{"compound": "interstitial H near the interface of HfO2 on Si(001)", "system": "7.9 Å into the Si from interface 2, the lower (001) face of Si against HfO2, bonded to 2 Si at charge +1, bonded to 1 Si at charge -1, Fermi level at the VBM of Si, against H2 molecules", "method": "HISS", "remark": "one site in one model; not checked against measurements", "formation energy for a defect charge of 0 [eV]": 1.81, "formation energy for a defect charge of -1 [eV]": 2.84}
{"compound": "ligand exchange [Sn(H₂O)₅]²⁺ + C₂H₂N₃⁻ ⇄ [Sn(C₂H₃N₃)(OH)(H₂O)₂]⁺ + 2 H₂O in aqueous medium", "system": "ligand, in any protonation state: 1,2,4-triazole", "method": "ωB97M-V/C-PCM//B3LYP-D4 with no outer waters", "remark": "the same calculation in ωB97M-V/SMD missed its lab check", "lg K for complex formation at 25 °C": 21.0}